First-principles data

According to DFT (PBEsol), Ga3Al2P4Bi (space group R3m) has a density of states within about 0.2 eV of the Fermi energy of 0.131 states/eV per atom, a polycrystalline shear modulus in the Voigt-Reuss-Hill approximation of 30.54 GPa, a Young's modulus (Voigt–Reuss–Hill average) of 79.94 GPa, an elastic stiffness constant C11 of 117.3 GPa, an elastic stiffness constant C12 of 50.12 GPa and an elastic stiffness constant C13 of 41.37 GPa.
According to DFT (LDA), NiAl2 (space group Fm-3m) has a volume of 15 Å3/atom.
At the hybrid DFT (HSE06) level, Ag2ScInS4 (space group I-4) ([001]–[100] shear strain: +3.6%) shows a calculated Eg (direct) of 2.673 eV.
According to RS-DDH, beta-cristobalite SiO2 (space group I-42d) (+3% strain applied along the [100] axis) has a calculated Eg of 10.1 eV. In the lab, unstrained SiO2 (amorphous, fused silica) shows a band gap of 9.0 eV (298 K).
At the PET-OMat-S (machine-learned potential) level, ordered Rb0.5K0.5MgSb (space group P4mm) (remark: without LO-TO splitting) shows an ω_max(Γ) of 254 cm⁻¹.
At the DFT (PBEsol) level, InGa2AlSb4 (space group Cm) shows a calculated Eg of 0.2 eV.
According to r²SCAN-L, Rh2CuSi (space group Fm-3m) has a formation enthalpy of -0.5 eV per atom.
According to optB88-vdW, Cu2TeI6 (space group R-3) (remark: without LO-TO splitting) has an ω_max(Γ) of 179 cm⁻¹.
At the DFT (r2SCAN) level, YScSn (space group P4/nmm) shows a density of states within about 0.2 eV of the Fermi energy of 0.727 states/eV per atom, a ħω_p (directional average) of 2.239 eV, a basal-plane Drude plasma energy ħω_p of 2.304 eV, a c-axis unscreened plasma energy of 2.103 eV, an orientationally averaged ρλ figure of merit of 30.12 10⁻¹⁶ Ω m² and an ab-plane ρ × λ of 28.64 10⁻¹⁶ Ω m².
At the DFT (LDA) level, Ge3PO4F3 (space group P1) (remark: doubtful: it includes the strain energy of another functional's geometry) shows a formation enthalpy of -2.1 eV per atom.
According to hybrid DFT (HSE06), SrMgZn2Ga (space group Imm2) has a density of states within about 0.2 eV of the Fermi energy of 0.444 states/eV per atom.
According to hybrid DFT (HSE06), CaLaZnNbO6 (space group P1) has a calculated Eg of 5.0 eV.
At the GW (G0W0 from HSE06) level, AgAlO2 (space group P63/mmc) shows a calculated Eg (direct) of 4.590 eV.
At the DFT (PBEsol) level, BaRuP (space group P4/nmm) shows a compression modulus of 37 GPa.
At the DFT (r2SCAN) level, ordered Sn0.375Ge0.25Si0.375 (space group P3m1) shows a formation enthalpy of 0.2 eV per atom.
At the DFT (PBEsol) level, ZrPt2 (space group Immm) shows a compression modulus of 206 GPa.
According to DFT (r2SCAN), LaAuZnGa2 (space group I-4m2) (on the lattice of LaCuZnGa2) has a mean distance to the closest neighbouring atom of 2.635 angstrom and an average distance from the Au site to its 4 nearest neighbors of 2.541 angstrom.
At the PET-OMat-S (machine-learned potential) level, ordered Cd0.25Zn0.75O (space group R-3m) shows a compression modulus of 151 GPa.
At the DFT (r2SCAN) level, YCd2NbO6 (space group R3) shows a calculated density of 6.314 g cm⁻³, a mean distance to the closest neighbouring atom of 2.066 angstrom, a unit-cell edge length a of 5.603 angstrom, a lattice parameter c of 14.59 angstrom and an average distance from the Nb site to its 6 nearest neighbors of 2.010 angstrom.
At the DFT (PBEsol) level, Cd3SnSeTe3 (space group R3m) (remark: without LO-TO splitting) shows an ω_max(Γ) of 158 cm⁻¹.
At the DFT (r2SCAN) level, Y2ZnAl3 (space group P63/mmc) shows a volume of 20 Å3/atom.
At the rVV10 level, Sc3MgGa2 (space group P4/mmm) (lattice fixed to that of Sc3ZnGa2) shows a density of states within about 0.2 eV of the Fermi energy of 0.630 states/eV per atom.
At the DFT (r2SCAN) level, ZnAl4Si (space group I41/amd) shows a formation enthalpy of 0.1 eV per atom.
At the OFR2 level, In7N2P5 (space group R3m) (remark: doubtful: it includes the strain energy of another functional's geometry) shows a formation enthalpy of -0.1 eV per atom.